Simulation summary

compound & system & method & remark & electron optical effective mass [m0] & bare plasma energy [eV] \\
\hline
Bi-doped ZnO (P63mc, 6.25% of Zn sites substituted, 2.6×10²¹ cm⁻³) & periodic array of neutral dopants, at the undoped r2SCAN lattice, no spin-orbit coupling & HSE06 on r2SCAN geometries & this method missed its lab check; the mass is rough, as the band is strongly mixed & 0.681 & 2.31 \\
Cl-doped GaN (P63mc, 2.78% of N sites substituted, 1.2×10²¹ cm⁻³) & periodic array of neutral dopants, at the undoped r2SCAN lattice, no spin-orbit coupling & TASK on r2SCAN geometries & the same calculation in HSE06 missed its lab check & 0.624 & 2.32 \\
Zn2SnO4 (P4122) doped with 1.5×10^21 cm^-3 Sb on Sn sites (12.5% substitution) & periodic array of neutral dopants, at the undoped r2SCAN lattice, no spin-orbit coupling & HSE06 on r2SCAN geometries & this method missed its lab check & 0.440 & 2.20 \\